First-principles data

Ba2Ag2SeTeF2 (P4mm), Sb(Te) defect, 1 in 4; DD-r2SCANH (remark: doubtful); net spin moment of the cell 1 μB
Se (Pm-3m), (1 1 1) surface plane, 6.4 Å film; HSE06 hybrid DFT (remark: doubtful: it includes the strain energy of another functional's geometry); surface energy 0.7 J/m² [observed: Se (P3121): mean surface energy = 0.291 J/m² (sessile drop)]
TaMnNi3Rh3 (Amm2); MACE-MPA-0 (machine-learned potential); transverse speed of sound in a polycrystal 3.095 km/s; elastic Debye temperature 432.4 K
Ag8Sb (I4/mmm); DFT (PBEsol); lowest optical phonon at the zone centre (negative if imaginary) 77.24 cm⁻¹